Simulation summary

Compound; Symmetry; Case; Method; Remark; Result
interstitial C near the interface of nitrided SiO2 on the polar faces of 4H-SiC; -; 5.6 Å into the amorphous SiO2 from interface 1, the Si face, (0001), of 4H-SiC against nitrided SiO2, bonded to 1 O + 1 Si at charge +2, bonded to 1 O + 2 Si at charge -1, Fermi level at the VBM of 4H-SiC, against graphite; HISS; "one site in one model; includes a wider rearrangement of the stack; not checked against measurements"; "defect formation energy in charge state +1 4.52 eV; defect formation energy in charge state 0 4.55 eV; defect formation energy in charge state -1 7.99 eV"
transition state of the gas-phase protolysis Al(CH3CH(CH3)O)(CH3)F + HF → Al(CH3CH(CH3)O)F2 + CH4; -; singlet reaction channel; ωB97X-D3(BJ); -; "r(H–C) for the bond being formed 1.60 Å; Mayer bond order of the forming H-C bond 0.28"
gas-phase protolytic ligand exchange between PtF6 and CH3C(O)OH forming Pt(CH3C(O)O)F5 and HF; -; -; transition-state theory with Eckart tunneling on ωB97M-V//ωB97X-D3(BJ); "this method missed its lab check on rates; overstated, as the saddle lies below the reactants; strong spin-orbit coupling is left out"; "base-10 logarithm of the limiting high-pressure rate constant k∞ in cm³ molecule⁻¹ s⁻¹ at 100 °C -10.0; base-10 logarithm of the limiting high-pressure rate constant k∞ in cm³ molecule⁻¹ s⁻¹ at 200 °C -10.5; base-10 logarithm of the limiting high-pressure rate constant k∞ in cm³ molecule⁻¹ s⁻¹ at 300 °C -10.7; base-10 logarithm of the limiting high-pressure rate constant k∞ in cm³ molecule⁻¹ s⁻¹ at 400 °C -10.9"
adsorbate-free AlN(10-10); -; "band of the C-H stretch of CH3 bonded to N (the 5th highest in wavenumber of 6 such; one mode per cell) at the reacting site after the step Hf(NMe2)4 → Hf(NMe2)3* + NMe2*, simulation cell of 0.9 nm²"; DFT-PBEsol; the product may have lower forms; harmonic wavenumber 2833 1/cm
reaction Hf(N(CH3)2)4(NH)* + H* → Hf(N(CH3)2)3(NH)* + HN(CH3)2* on Hf/N-terminated HfN(100); -; -; harmonic transition-state theory on rev-vdW-DF2; "this method missed its lab check on barriers; a much lower path may exist"; "log10(kf/s⁻¹) at 200 °C, per site at unit coverages -7.5; log10(kf/s⁻¹) at 300 °C, per site at unit coverages -3.9; log10(kf/s⁻¹) at 400 °C, per site at unit coverages -1.4; log₁₀(k_−1/s⁻¹), reverse step, per site with θ = 1 for each reacting adsorbate, T = 300 °C -2.6"
C-substituted InN (P63mc, In-site dopant fraction 6.25%, dopant concentration 2.0×10²¹ cm⁻³); -; periodic array of neutral dopants, undoped r2SCAN lattice, site symmetry m, no SOC; DFT-r2SCAN; "the same calculation in HSE06 missed its lab check; the host is distorted throughout the cell"; "rigid-band optical mass m*_opt along c of the undoped crystal at matched electron density 0.549 m_0; basal-plane (⊥ c) electron conductivity mass of the pristine host under equivalent rigid-band n-type doping 0.590 m_0"
GaP (F-43m) with Zn replacing 1.56% of the Ga atoms (3.9×10²⁰ cm⁻³); -; periodic dopants in charge state q = 0, undoped lattice parameters from r2SCAN, w/o SOC; DFT-r2SCAN; not checked against measurements; M_rms·V_cell for dopant scattering of holes (q = 0.50 Å⁻¹, states 0.20 eV from Ev) 39 eV Å³
dissociation of adsorbed MoF5 into adsorbed MoF4 and F on the Cl-covered, Si-terminated Mo3Si(110) surface (7.4 Cl nm⁻²); -; A = 1.35 nm²; harmonic transition-state theory on RPBE//rev-vdW-DF2; "the saddle has no imaginary mode on a rigid slab; the layer rearranges into a higher form than its reference, and a lower one may exist; any barrier to entering the layer is left out; may be too fast, as any rise to the separated fragments isn't counted"; log10 γ (reaction probability per gas-phase collision with the surface, no blocking by the layer, 300 °C) -21.7
transition state for S diffusion into W(100); -; S at 1.2 atoms/nm², between the most stable on-surface site and the most stable site in the 2.15–4.3 Å subsurface region; rev-vdW-DF2; the saddle leads to a state with a displaced host atom; "maximum displacement of the host atoms 1.74 Å; energy penalty for host lattice deformation 4.14 eV"
zinc monoxide; -; Ag–Mg defect pair (Ag(Zn)–Mg(Zn)), charge 0, spin 1/2, about C1 symmetry, nucleus: Ag with 4 O at 2.08 to 2.29 Å, part of the defect and with the most spin; DFT-HSE06; "transition-metal guests' couplings missed their lab check; the orbital term is left out, and may be large"; "weakest principal component of the silver-107 hyperfine interaction 6.35 MHz; principal ¹⁰⁷Ag hyperfine coupling constant of intermediate magnitude 70.8 MHz; largest-magnitude principal value of the ¹⁰⁷Ag hyperfine tensor 99.8 MHz; A_iso,cp(¹⁰⁷Ag) 16.4 MHz"
Cl diffusion in bulk Ir; -; -; DFT-PBEsol; the same calculation in r2SCAN missed its lab check; activation enthalpy of diffusion, including any defect formation enthalpy 3.47 eV
α-aluminum(III) oxide; -; W-for-Al substitution (W(Al)), total magnetization (μB): 2 for q = +1, 3 for q = 0; DFT-HSE06; "a lower state was found; such values missed their lab check"; "emission FWHM at 0 K for electron capture in charge state +1 0.76 eV; luminescence band width at 0 K for capture of a hole by the defect with charge 0 0.74 eV"
amorphous In-Ga-Zn oxide (In:Ga:Zn = 2:1:3); -; "O atom (of those within 4 Å) whose 1s level changes most at an O vacancy holding one H (charge -1; with two electrons trapped on metals)"; LAK on r2SCAN geometries; "such values missed their lab check; a learned potential made the glass; most sites may ionize in a larger cell; some sites aren't minima in HSE06; some sites include a lasting rearrangement of the glass; most sites are probably less stable than at charge +1"; "average magnitude of C_Q = e²qQ/h for ¹⁷O across 25 sites 3.17 MHz; minimum magnitude of the ¹⁷O quadrupolar coupling constant C_Q over 25 sites 1.33 MHz; maximum magnitude of the ¹⁷O quadrupolar coupling constant C_Q over 25 sites 5.48 MHz; 1σ spread in the magnitude of C_Q(¹⁷O) across 25 sites 1.16 MHz; mean ¹⁷O abs(C_Q), 3 sites bonded to 1 In, 1 Ga and 2 Zn 2.36 MHz; mean magnitude of the ¹⁷O quadrupolar coupling constant C_Q over the 5 sites coordinated by 1 In and 2 Zn 4.05 MHz"
[Ti(C4H5O6)(OH)2(H2O)2]+ in water; -; "distorted octahedral, singlet, ligand bound by 1 alcohol O and 1 alcohol OH, protonated at carboxyl O ×2 and coordinated alcohol O; ligand, in any protonation state: L-tartrate"; B3LYP-D4/C-PCM with no outer waters; -; "Ti–O bond length to the ligand's alcohol group 1.858 Å; Ti–OH_alcohol distance to the ligand 2.281 Å; Ti–O(hydroxide) bond distance 1.809 Å; shortest Ti–O(aqua) bond length 2.122 Å; longest Ti–OH2 bond length 2.168 Å"
the reaction HI* → H* + I* on Si-terminated NbSi2(10-12) precovered with 9.8 Si per nm²; -; 1.53 nm² cell; harmonic transition-state theory on r2SCAN+rVV10//rev-vdW-DF2; "the same calculation in rev-vdW-DF2 missed its lab check on clean surfaces' barriers; no saddle, as the path falls straight to the products"; "log₁₀(k_−1/s⁻¹), reverse step, per site with θ = 1 for each reacting adsorbate, T = 300 °C -2.6; log10 of the reaction probability per incident gas molecule at 300 °C 0.0"
reaction SiH3Cl* → SiH2Cl* + H* on Ni-terminated δ-Ni2Si(100) (axes b < a < c) precovered with 2.9 PF3 per nm²; -; A = 1.05 nm²; harmonic transition-state theory on rev-vdW-DF2; "this method missed its lab check on clean surfaces' barriers; an adsorbed state may be short-lived; it may split as it lands"; "log₁₀ of the forward rate constant kf (s⁻¹) at 200 °C 13.0; log₁₀ of the forward rate constant kf (s⁻¹) at 300 °C 13.1; log₁₀ of the forward rate constant kf (s⁻¹) at 400 °C 13.1"
AlH2I(ads) → AlH2(ads) + I(ads) on Al-terminated NiAl(100); -; -; r2SCAN+rVV10//rev-vdW-DF2; this method puts whole depositions too far uphill; ΔE_rxn (species adsorbed separately) -0.29 eV
an In vacancy with added 2 H near the interface of amorphous Al2O3 on bixbyite In2O3(001); -; 3.7 Å into the bixbyite In2O3 from interface 1; DFT-HSE06; one site in one model; "net spin moment, q = +2 1 μ_B; maximum Hirshfeld spin moment on a single atom (O), charge state +2 0.50 μ_B"
reaction MoCp2Cl2* → MoCpCl2* + (Cp)* on Mo(110) precovered with 5.7 CH3 per nm²; -; A = 1.75 nm²; harmonic transition-state theory on rev-vdW-DF2; "this method missed its lab check on clean surfaces' barriers; an adsorbed state may be short-lived; no saddle, and the path may rise further; may be too fast, as any rise to the separated fragments isn't counted"; "log₁₀ of the forward rate constant kf (s⁻¹) at 200 °C 5.8; log₁₀ of the forward rate constant kf (s⁻¹) at 300 °C 7.1; log₁₀ of the forward rate constant kf (s⁻¹) at 400 °C 8.1"
Nb_6 on unpassivated Si(100) p(2×2) (buckled-dimer reconstruction); -; lowest total energy among the structures sampled, no cluster-surface reaction; DFT-PBEsol; "the same calculation in r2SCAN+rVV10 missed its lab check; an atom lies within the surface; rests on an intact structure that is metastable against reacting with the surface; the program warned about an electronic state; the flat form isn't level"; per-atom atomization energy of the supported cluster, to free atoms and the bare surface 7.12 eV
β-gallium sesquioxide; -; vanadium-for-Ga substitution, Ga site with 6 O ligands, mean bond length 2.00 Å, net spin moment 0 μB when the charge is +2 and 1 μB when it is +1, metastable geometry at charge +2; r2SCAN + one-dimensional multiphonon theory with HSE06 coupling; "the host also self-traps holes; other routes probably dominate; the repulsion is overstated; such values missed their lab check badly, and real capture can be far faster"; hole-capture cross section of the +1 charge state at 300 K, direct multiphonon process 4.3e-22 cm²
amorphous SiO2 with 4.1 OH/nm²; -; "band of the antisymmetric N-C stretch of CH2 bonded to C and N (mixed with the skeletal bend at CH2 bonded to two C; 2 modes per cell) at the reacting site after the step O-H* + SiMe3(NC4H8) → O-SiMe2(NC4H8)* + CH4, simulation cell of 1.5 nm²"; rev-vdW-DF2; "not checked against measurements; one small patch, and a learned potential made the glass; the product may have lower forms"; integrated IR absorption intensity per cell, polarised along the surface normal 31 km/mol
Ti3AlC(001)/monoclinic HfO2(001)/Ti3AlC(001); -; "O atom (bonded to 3 Hf at 2.06 to 2.36 Å and 1 Ti at 2.26 Å; 3.9 Å from the defect's centre; 3.1 Å into the monoclinic HfO2(001) from the electrode's outer plane) at Cl on C's site (0.8 Å into the electrode from the electrode's outer plane) in a stack"; r2SCAN ΔSCF; "atoms' shifts narrowly missed their lab check; one small model of the interface; includes a wider rearrangement of the stack; the stack's own moments are left out; the shift's zero is unsure by a few tenths of an eV"; O 1s binding energy shift referenced to the average in defect-free monoclinic HfO2(001) at 3–5.5 Å from the metal -0.15 eV
Ga_Hf point defect close to the interface of amorphous HfO2 on amorphous In3GaZn2O8; -; at a depth of 1.2 Å in amorphous HfO2 from interface 2, 6-fold coordinated by O; DFT-r2SCAN; "one site in one model; a metastable level in HSE06; the same calculation in HSE06 missed its lab check"; Fermi level above the amorphous In3GaZn2O8 VBM at which charge states 0 and -1 have equal formation energy 0.50 eV
rhombohedral aluminium trifluoride; -; Ar interstitial (Ar(i)), chemical potentials referenced to the elemental phases; rev-vdW-DF2 with HSE06 band edges; "a lower state may be missing; not checked against measurements"; "defect formation energy at mid-gap 3.71 eV; preferred defect charge q with the electron chemical potential at mid-gap 0.00 e"
5-atom rhenium cluster on the (100) surface of copper; -; lowest total energy among the structures sampled, no cluster-surface reaction; RPBE; the same calculation in r2SCAN+rVV10 missed its lab check; "Eb/n relative to isolated adatoms (positive = attractive) 2.34 eV; detachment energy of one atom to an isolated adatom 2.58 eV; energy per atom relative to the bulk metal 2.02 eV; per-atom atomization energy of the supported cluster, to free atoms and the bare surface 5.02 eV; fragmentation energy, N → 3 + 2 atoms, both fragments adsorbed 4.12 eV"
AbC CaB-stacked parallel bilayer of MgCl2 over PtS2; -; stacking sequence read from the bottom up, capital letters denote anions, lattice-matched by strain; DFT (LDA); not checked against measurements; "relative energy with respect to AbC AbC stacking 46.28 meV per unit cell; van der Waals gap (distance between facing atomic planes) 3.614 Å; Δφ (electrostatic potential in vacuum, above minus below) 73.1 mV"
fluorinated monoclinic HfO2(001) surface with 7.6 bridging F atoms per nm²; -; "surface Hf atom (bonded to 4 O and 2 F, and to Cl of the adsorbate; 0.9 Å below the adsorbate-free surface's top heavy atom) beside reacted HCl (split into Cl (on Hf) and H (on O)), surface coverage 0.95 nm⁻²"; PBEsol ΔSCF on r2SCAN+rVV10 geometries; "its lab check passed, but had no case like this; one of several forms of this termination; the surface is metastable, as it has a lower form; other products may be lower; less sure for a transition metal in a compound"; Hf 4f7/2 binding energy shift relative to the substrate peak 0.46 eV
a free-standing (110) film of 6 cation layers cut from tetragonal (P42/nmc) Hf0.5Zr0.5O2; -; indexed on a 3.6 × 3.6 × 5.2 Å cell, Hf and Zr in alternate planes, with 1 × (O added as a peroxide) on each face per 26 Å² cell; r2SCAN on r2SCAN+rVV10 geometries; "not checked against measurements; the bare film is only metastable; it may have no barrier to the lower form; only metastable"; chemisorption energy per O from O2 as a peroxo species on the bare film (negative when favoured) -0.133 eV
NO-covered Al-terminated Ni2Al3(10-11); -; A = 1.21 nm²; r2SCAN+rVV10//rev-vdW-DF2; "not checked against measurements; at best metastable in rev-vdW-DF2; lies above a mixture of thinner and denser layers in rev-vdW-DF2; may be too high, as it was run without spin"; mean energy of adsorption per adsorbed species at 8.3 nm⁻² (more negative = stronger binding, zero = unbound) -3.85 eV
a Si vacancy near the interface of HfO2/SiO2 on Si0.75Ge0.25(001) strained to Si; -; 4.5 Å into the Si0.75Ge0.25 from interface 4, the lower (001) face of Si0.75Ge0.25 against SiO2, at a site bonded to 1 Ge + 3 Si; HISS; "one site in one model; includes a wider rearrangement of the stack; not converged with the cell's size; the same calculation in HSE06 missed its lab check"; "effective correlation energy U_eff at charge state +1 0.49 eV; effective correlation energy U_eff at charge state 0 0.33 eV; effective correlation energy U_eff at charge state -1 0.54 eV"
nickel disilicide; No. 225; Ru-for-Si substitution (Ru(Si)); PBEsol on r2SCAN geometries; not checked against measurements; dissolution energy of Ru with elemental bulk Ru and Si as reference states 0.07 eV